Computed values

PBE+D3(BJ) run on Mg6 S4 Se1 Te1 (space group P3, #143) (remark: doubtful: it includes the strain energy of another functional's geometry) finished: excess enthalpy over a mechanical mixture of P31m Mg₃S₂Se and P31m Mg₃S₂Te = -0.975 meV atom⁻¹